First-principles data

Crystal; Symmetry; System; Method; Result
Ta4GeSiC2; P-6m2; -; r2SCAN meta-GGA; "perceptual lightness L* 80; CIE 1976 a* coordinate -5; CIELAB b* 7; C* (CIELAB color) 9"
RbTl2LaCl6; R3, No. 146; -; r²SCAN+rVV10; me* 43.00 m_e
ScCuIn5; P4/mmm, No. 123; -; r2SCAN meta-GGA; "elastic stiffness constant C11 99.4 GPa; elastic stiffness constant C12 36.9 GPa; elastic stiffness constant C13 58.4 GPa; elastic stiffness constant C33 89.6 GPa; elastic stiffness constant C44 12.4 GPa; elastic stiffness constant C66 26.0 GPa"
MgHfZr2; P4/mmm, No. 123; -; r2SCAN meta-GGA; mean atomic volume 22.9 Å³/atom
HfNi6Ga; P4/mmm, No. 123; -; r2SCAN meta-GGA; "elastic stiffness constant C11 284 GPa; elastic stiffness constant C12 151 GPa; elastic stiffness constant C13 171 GPa; elastic stiffness constant C33 263 GPa; elastic stiffness constant C44 130 GPa; elastic stiffness constant C66 111 GPa"
La6RhAg5; Cmmm; -; r2SCAN meta-GGA; "perceptual lightness L* 77; CIE 1976 a* coordinate -9; CIELAB b* 3; C* (CIELAB color) 9"
Cs2CaCdP2; P-4m2, No. 115; -; r²SCAN+SOC; "spin-orbit-induced spin splitting in the valence band 0.00 meV; conduction-band spin splitting 0.00 meV"
SrZrRh2; P4/mmm; -; r2SCAN meta-GGA; "average atomic basin volume of strontium from Bader analysis 18.0 Å³; average atomic basin volume of zirconium from Bader analysis 13.2 Å³; average atomic basin volume of rhodium from Bader analysis 25.0 Å³"
K2CdFeCl6; P-1, No. 2; -; r²SCAN+U+rVV10; calculated smallest direct gap 3.05 eV
Hg3Cd3Sb2Br6; P-3m1, No. 164; Mössbauer hyperfine parameters of 121Sb; r²SCAN+rVV10; "antimony isomer shift referenced to InSb 0.71 mm/s; Sb quadrupole interaction eQV_zz 0.85 mm/s; Vzz(Sb) -1.94 ×10²¹ V/m²; asymmetry parameter η of the Sb EFG tensor 0.00"
Pd4PtSb2; P4/mmm, No. 123; -; r2SCAN meta-GGA; "reflectance at a wavelength of 450 nm 55 %; reflectance at a wavelength of 550 nm 58 %; reflectance at a wavelength of 633 nm 61 %; reflectance at a wavelength of 650 nm 62 %"
YTiB4; P6/mmm, No. 191; -; r2SCAN meta-GGA; "ε1 at 633 nm 6.8; imaginary relative permittivity (2nk) at 633 nm 14"